According to PBEsol on HSE06 geometries, the complex formed by oxygen-site nitrogen and zirconium-site silicon (NO–SiZr) in monoclinic ZrO₂ (charge 0, spin 1/2, on the O site with 4 Zr at a mean 2.21 Å, about C1 symmetry, nucleus: Zr with 6 O at 2.03 to 2.26 Å and 1 N at 2.46 Å, 2.46 Å from the atom with the most spin) (remark: this charge is never the stable one) has a quadrupole interaction constant eQV_zz/h for zirconium-91 of 36.7 MHz and an integrated spin magnetization in the atom's Voronoi volume of 0.004 electrons.
According to PBEsol ΔSCF on r2SCAN+rVV10 geometries, a C atom (in a molecule with no bond to the surface; bonded to 3 H and C) of intact adsorbed EtCOOH on trimethylsilylated α-cristobalite SiO₂(101) (2.4 OSiMe3/nm², 2.4 OH/nm²) (coverage 0.61 per nm²) (remark: its lab check passed, but had no case like this; one of several forms of this termination; at best metastable, as a reacted form is lower) has a BE(C 1s) relative to E_vac of the surface prior to adsorption (single-line experimental calibration) of 289.96 eV.